DFT (r2SCAN) gives IrMoTa2 [Fm-3m] an interband ε2 (3 eV) of 30 and an interband ε2 (5 eV) of 14.

DFT (r2SCAN) gives AgAl2Sc2 [C2/m] an interband ε2 (0.5 eV) of 85, an interband ε2 (0.75 eV) of 49, an interband ε2 (1 eV) of 37, an interband ε2 (1.25 eV) of 28, an interband ε2 (1.5 eV) of 20 and an interband ε2 (2 eV) of 12.